DFT results

SnLaBa (I4/mmm, no. 139); r²SCAN; electric field gradient (EFG) Vzz at barium nuclei 0.53 ×10²¹ V/m²; EFG asymmetry parameter η at the Ba site 0.00; magnitude of the Ba quadrupole coupling constant 3.04 MHz; maximum barium nuclear quadrupole resonance (NQR) frequency 1.52 MHz; electric field gradient (EFG) Vzz at lanthanum nuclei 19.8 ×10²¹ V/m²; EFG asymmetry parameter η at the La site 0.32